Calculated properties

Task: estimate the r2SCAN molecular dynamics result for the recoil ejection of SiF3 from the surface of p(2×2)-reconstructed Si(100) slab (initially adsorbate-free, tilted dimers) with F added at a surface density of 16.9 nm⁻² (single 4.183 eV recoil event, entire SiF3 fragment knocked perpendicularly away from the surface, initially held by 1 Si–Si bond with its Si atom 0.67 Å lower than the highest atom, lateral cell area 1.18 nm², 0 K).
Answer: potential energy gain after 16.99 fs 0.69 eV, potential energy gain after 39.57 fs 1.78 eV, potential energy gain after 62.45 fs 2.68 eV and potential energy gain after 98.41 fs 3.41 eV

Q: What does r2SCAN molecular dynamics give for one impact of a neutral 8 eV He atom on uncovered W(100) substrate (normal impact, in-plane distance from the aim point 1.63 Å for outermost-layer W and 1.06 Å for W at depth 1.5 Å, sample at 0 K, depths referenced to the topmost host atom, negative outward) (remark: one trajectory, not a mean)?
A: The potential energy gain after 101.4 fs is 0.67 eV.

Q: What does r2SCAN molecular dynamics give for one impact of a neutral 50 eV Ar atom on a-SiO2 with 1.4 free OH/nm² (incident at 30° from the normal, on a line that passes 1.84 Å from O 1.0 Å below the top and 1.53 Å from O 2.8 Å below the top, slab at 0 K, depths below the host's highest atom, negative above it) (remark: one trajectory, not a mean; a learned potential made the glass)?
A: The potential energy gain after 130.6 fs is 9.23 eV and the potential energy gain after 171.1 fs is 8.61 eV.

Task: estimate the r2SCAN molecular dynamics result for one impact of a neutral 14.3 eV Xe atom on bare Pt(111) (incident at 45° from the normal, on a line that passes 1.61 Å from Pt at the top and 0.84 Å from Pt at the top, slab at 0 K, depths below the host's highest atom, negative above it) (remark: one trajectory, not a mean).
Answer: potential energy gain after 1.3 fs -0.06 eV, potential energy gain after 16.5 fs -0.10 eV, potential energy gain after 30.6 fs -0.11 eV, potential energy gain after 44.8 fs -0.04 eV, potential energy gain after 59 fs 0.47 eV and potential energy gain after 74 fs 3.37 eV